Formula; Symmetry; Case; Method; Remark; Result
Zn2AlInP2S2; R3m; 1 + 1 superlattice; SevenNet-l3i5 (machine-learned potential); -; cell volume per atom 22.1 Å^3/atom
Mn2Al2SiGe; P4/nmm; 2 + 2 superlattice; SevenNet-0 (machine-learned potential); -; "arithmetic mean of the Voigt and Reuss shear moduli 21.57 GPa; Young's modulus (Voigt–Reuss–Hill average) 60.94 GPa; elastic stiffness coefficient c11 146.3 GPa; elastic stiffness coefficient c12 76.08 GPa; elastic stiffness coefficient c13 107.3 GPa; elastic stiffness coefficient c33 221.5 GPa"
ordered Al0.5Ga0.5N; P-3m1, no. 164; superlattice, 4/4 stacking; DFT (PBE); -; m_e* 0.28 m0
Cd2 Mn1 Ni1 O4; P3m1, no. 156; superlattice, 1/1 stacking; HSE06 hybrid DFT; not the ground state; magnetic moment per atom 0.87 μB per atom
Au1 Pd1 Sn8; C222, no. 21; -; DFT (PBEsol); -; cell volume per atom 24.2 Å^3/atom
B4 Fe2 Ni1 Pt1; Pm, no. 6; superlattice, 1/1 stacking; DFT (PBEsol); -; magnetic moment per atom 0.04 μB per atom
ordered AgGaSe0.5S0.5Te; P3m1, no. 156; superlattice, 1/1 stacking; DFT (PBEsol); -; "calculated density 7.043 g cm⁻³; average nearest-neighbor distance ⟨d_NN⟩ 2.714 angstrom; unit-cell edge length a 3.779 angstrom; lattice constant c 13.75 angstrom; mean bond length at the Se site for 6-fold coordination 2.727 angstrom; mean bond length at the S site for 6-fold coordination 2.657 angstrom"
Cd1 Hg2 Mg2 Te6 Zn1; Pmn2_1, no. 31; superlattice, 2/2 stacking; DFT (PBEsol); -; formation energy -0.43 eV atom⁻¹